[HSE06 hybrid DFT] F on O's site in amorphous InGaZnO4 (remark: a learned potential made the glass; not checked against measurements; some of the neutral vacancies are shallow in r2SCAN, and may ionise in a larger cell): standard deviation over sites of the Fermi level, counted upwards from the conduction band minimum, at which the ion takes two electrons and parts into a neutral O vacancy and a distant ion (charge +1) = 0.23 eV